Computed values

With r2SCAN, we obtain for Hf4CoSi (P4/mcc) a DOS at the Fermi level of 0.97 per eV per atom.